First-principles data

| crystal | symmetry | functional | energy of mixing from PtI3 and PtBr3 in the C2/c structure [meV/atom] |
|---|---|---|---|
| PtI2Br | C2/c | r²SCAN | 25.54 |